Formula & Symmetry & Case & Method & Lattice parameter a [angstrom] & Lattice parameter c [angstrom] & ⟨d_NN⟩ (dopant site, 6-fold coordination) [angstrom] & Volume change per atom [%] \\
\hline
NbP & P-6m2, No. 187 & substitutional chromium on the niobium site, under +1.5% of biaxial strain in the (0001) plane, 12.5% Cr & PBEsol & 3.340 & 3.221 & 2.445 & -1.885 \\